r2SCAN+rVV10 gives tricarbonyl(1,3-cyclohexadiene)ruthenium adsorbed on a full inhibitor layer of aniline (bound by aniline → C6H6N* + ½ H2; 4.5 per nm²), less one molecule per cell, on bare TiN(100) (1.78 nm² cell) (remark: not checked against measurements) a molecular adsorption energy (negative if bound) of -0.59 eV.